Simulation summary

DFT (r2SCAN) predicts that Al₃PdSc₂ (space group P6₃/mmc) has a volume of 17.4 Å³ per atom.
DFT (r2SCAN) predicts that Y3Sn2 (space group P4/mbm) has a volume of 28.6 Å³ per atom.